Computed values

compound & case & theory & Mo-C distance (bond that the reaction breaks) [Å] & Mo-C Mayer bond order (bond that the reaction breaks) & Al-C distance (bond that the reaction breaks) [Å] & Al-C Mayer bond order (bond that the reaction breaks) & Mo-C distance (bond that the reaction forms) [Å] & Mo-C Mayer bond order (bond that the reaction forms) \\
\hline
reactant complex of the gas-phase ligand exchange MoHCp(CO)3 + Al(CH3)3 → MoH(CH3)(CO)3 + Al(CH3)2Cp & singlet & ωB97X-D3(BJ) & 2.30 & 2.13 & 1.97 & 1.06 & 4.07 & 0.00 \\